DFT results

monoclinic Al7Ti (C2/m, No. 12), neutral Ti self-interstitial (Ti_{i}), 32-atom host supercell; PBEsol; N(E) within ~0.4 eV of EF 0.506 states/eV per atom
hexagonal AgAu5 (P-6m2, No. 187), Zn-for-Ag substitution (Zn_{Ag}), on 1 of 4 sublattice sites; LDA; N(E) within ~0.4 eV of EF 0.288 states/eV per atom
rhombohedral Au2Sn3 (R-3c, No. 167); PBEsol; N(E) within ~0.2 eV of EF 0.430 states/eV per atom
Mn3Al4 (I4/mmm), Re substituting for Mn (8-fold site), 1 in 15; PBEsol+DMFT; largest persistent d-electron local moment in the paramagnet 2.254 μ_B; instantaneous d-shell moment (maximum over sites) 2.898 μ_B
PbO2 (Pnma), (100) surface, 4.1 Å film; WC; calculated Eg 0.2 eV; vs lab value: bulk PbO2 (β, P42/mnm): optical gap 1.7 eV
tetragonal Mo8V (I4/mmm, No. 139), (100)-oriented surface, film thickness 9.3 Å; r2SCAN; surface energy 3.5 J/m^2
TaNb4CN4 (I4mm), (110) surface, 8.8 Å film; PBEsol; N(E) within ~0.2 eV of EF 0.484 states/eV per atom
AuAl (Pnma), (100) surface, 12.4 Å film; rVV10; surface energy 1.2 J/m^2
orthorhombic Ba4Cu3Zn (Pmm2, No. 25); LDA; N(E) within ~0.4 eV of EF 0.770 states/eV per atom
monoclinic N2S2SeY4 (C2/m, No. 12), (010)-oriented surface, film thickness 7.6 Å; r2SCAN; ionisation energy 4.6 eV
tetragonal RuZn4 (I4/m, No. 87); BLYP; calculated Eg 0.0 eV
thortveitite-type Sc2Ge2O7 (C2/m), In substituting for Ge, 1 in 6; PBEsol; substitution energy 3.8 eV
monoclinic Al4AsIn3P6 (Cm, No. 8), B-for-Al substitution (B_{Al}) (site 3 of 4), on 1 of 12 sublattice sites; r2SCAN; a 13.19 Å; cell length b 3.983 Å; c lattice constant 12.02 Å; avg. dopant–NN distance (4 neighbors) 2.108 Å; change in average atomic volume -2.290 %
tetragonal AuLa2LiO2Se2 (P-4m2, No. 115); r2SCAN; a 4.120 Å; c lattice constant 9.102 Å
tetragonal AsSc4Te3 (I4/mmm, No. 139), Br-for-Te substitution (Br_{Te}) (site 1 of 2), on 1 of 12 sublattice sites; r2SCAN+SOC; N(E) within ~0.4 eV of EF 0.620 states/eV per atom
rhombohedral GaInSSe2 (R3m, No. 160); r2SCAN+D3(BJ); formation enthalpy -0.7 eV atom⁻¹
Pd4Ni5 (I4/mmm), (100) surface, 7.8 Å film; HSE06 (remark: doubtful: it includes the strain energy of another functional's geometry); surface energy 1.5 J/m^2
SrSnSeTe (Pmm2), La substituting for Sr, 1 in 8; PBEsol; substitution energy 0.2 eV
tetragonal B2Mo3 (P4/mbm, No. 127), S-for-B substitution (S_{B}), on 1 of 12 sublattice sites; r2SCAN; a 6.053 Å; c lattice constant 3.175 Å; average distance from the dopant atom to the nearest neighboring atom 2.301 Å; change in average atomic volume 2.004 %
tetragonal Al2FeMn (I-4m2, No. 119); r2SCAN; N(E) within ~0.2 eV of EF 0.519 states/eV per atom; avg. Fermi velocity vF 4.289 10⁵ m/s; spin polarization near EF -58.99 %; maximum local spin moment 3.017 μ_B
orthorhombic InRuZr (Cmcm, No. 63), (110)-oriented surface, film thickness 8.1 Å; r2SCAN; surface energy 1.7 J/m^2
AlC3Ta4 MAX phase; r2SCAN+SOC; N(E) within ~0.4 eV of EF 0.303 states/eV per atom
cubic CrMoNbTa (F-43m, No. 216), (110)-oriented surface, film thickness 6.6 Å; PBEsol; surface energy 3.0 J/m^2
rhombohedral AuNi2Sn4 (R-3m, No. 166), (11-20)-oriented surface, film thickness 6.3 Å; HSE06 (remark: doubtful: it includes the strain energy of another functional's geometry); surface energy 0.9 J/m^2
Hf4ZrCo5 (P4/mmm); PBEsol; maximum local spin moment 0.802 μ_B
tetragonal AgBeO4V (I-4, No. 82); r2SCAN; a 4.878 Å; c lattice constant 7.584 Å
YCo2Si2 (I4/mmm), (100) surface, 5.7 Å film; HISS (remark: doubtful: it includes the strain energy of another functional's geometry); surface energy 2.7 J/m^2
rhombohedral ordered Cd0.2Hg0.4Zn0.4S (R3m, No. 160), Bi-for-Cd substitution (Bi_{Cd}), on 1 of 4 sublattice sites; rev-vdW-DF2 (remark: doubtful: it includes the strain energy of another functional's geometry); substitution energy 1.9 eV
monoclinic ordered In0.2Al0.8As0.4Sb0.6 (Cm, No. 8); HSE06; average distance from As to its 4 nearest neighbors 2.510 Å
triclinic ordered PtS0.4Se1.2Te0.4 (P1, No. 1), Bi-for-Te substitution (Bi_{Te}) (site 1 of 2), on 1 of 4 sublattice sites; HSE06+D3(BJ); N(E) within ~0.4 eV of EF 0.142 states/eV per atom
tetragonal MgPt2 (I41/amd, No. 141), neutral Pt antisite on the Mg site (Pt_{Mg}), 24-atom supercell, Mg-rich conditions; HSE06 (remark: doubtful: it includes the strain energy of another functional's geometry); energy of formation 2.9 eV
orthorhombic BaO16Ta6 (Amm2, No. 38), Ru-for-Ta substitution (Ru_{Ta}) (site 4 of 4), 16.7% Ru doping; HSE06 (remark: doubtful: the moment doesn't fit the electron count, so bands are partly filled on this k-mesh); calculated occupied-unoccupied gap 0.000 eV; total spin moment per cell 1.667 μ_B; maximum local spin moment 0.912 μ_B